compound, space group, case, theory, result
wurtzite aluminium nitride, "P63mc, #186", "Mg atom occupying an Al lattice site paired with a Mg atom occupying an Al lattice site (MgAl–MgAl), charge 0, spin 1, about Cs symmetry, nucleus: N with 2 Al at 1.87 Å and 2 Mg at 2.02 to 2.19 Å, with the most spin", DFT-HSE06, ¹⁴N isotropic hyperfine coupling constant 7.47 MHz; dipolar hyperfine coupling T of ¹⁴N (A∥ = A_iso + 2T) 16.5 MHz; ¹⁴N nuclear quadrupole coupling constant 5.92 MHz; electric field gradient asymmetry parameter 0.16; atomic spin population (Voronoi partitioning) 0.715 electrons; net s-electron spin within the atom's projector augmented-wave sphere 0.015 electrons
h-BN, P63/mmc, "B on N's site next to Si on B's site, at the measured lattice, charge 0, spin 1/2, about Cs symmetry, nucleus: N with 3 B at 1.44 to 1.45 Å, 2.92 Å from the atom with the most spin, mean of 2 alike", PBEsol on HSE06 geometries, ¹⁴N isotropic hyperfine coupling constant 5.74 MHz; dipolar hyperfine coupling T of ¹⁴N (A∥ = A_iso + 2T) 1.76 MHz; ¹⁴N nuclear quadrupole coupling constant 0.18 MHz; atomic spin population (Voronoi partitioning) 0.035 electrons
alpha-gallium mononitride, -, "P atom occupying a N lattice site paired with a native N interstitial (P(N)–N(i)), charge 0, spin 1/2, about Cs symmetry, nucleus: N with 4 Ga at 1.91 to 1.96 Å, 3.03 Å from the atom with the most spin, mean of 2 alike", DFT-HSE06, ¹⁴N isotropic hyperfine coupling constant 9.50 MHz; dipolar hyperfine coupling T of ¹⁴N (A∥ = A_iso + 2T) 1.21 MHz; ¹⁴N nuclear quadrupole coupling constant -1.11 MHz; electric field gradient asymmetry parameter 0.60; atomic spin population (Voronoi partitioning) 0.026 electrons; net s-electron spin within the atom's projector augmented-wave sphere 0.003 electrons
beta-Si3N4, P63/m, "vanadium (V, which isn't a vacancy) on Si's site, charge -2, spin 3/2, about Cs symmetry, nucleus: N with 2 Si at 1.63 to 1.65 Å and 1 V at 1.98 Å, 1.98 Å from the atom with the most spin, mean of 2 alike", PBEsol on HSE06 geometries, ¹⁴N isotropic hyperfine coupling constant -2.93 MHz; dipolar hyperfine coupling T of ¹⁴N (A∥ = A_iso + 2T) 0.32 MHz; ¹⁴N nuclear quadrupole coupling constant 1.07 MHz; atomic spin population (Voronoi partitioning) 0.068 electrons